* Mn1 Ru2 Se5 (space group No. 36): r²SCAN+rVV10 volume 18.5 Å³/atom
* La1 N3 Si2 (space group No. 62), no spin: r2SCAN volume 13.9 Å³/atom